Crystal & Space group & System & Method & Remark & Result \\
\hline
Hf$_{2}$TiGeO$_{8}$ & P2 & neutral point defect Ti$_{i}$, supercell of 36 atoms & HISS & doubtful & theoretical maximum bandgap in the neighbourhood of the Fermi energy 2.475 eV \\
In5GaP5As & Pmm2 & neutral In vacancy (site 5 of 5), 24-atom cell, from the pure elements & r2SCAN+rVV10 & doubtful: it includes the strain energy of another functional's geometry & E$_{form}$ 4.00 eV \\